* molybdenum in Im-3m, Mn_Mo-N_i pair, periodic simulation cell of 108 sites: r2SCAN Mn–N distance in the lowest-energy configuration found 1.85 angstrom